HSEsol+SOC predicts that Ag2 Cu1 Ni1 Ti2 Zn2 (P-4m2) has a volume of 14.1 Å³/atom.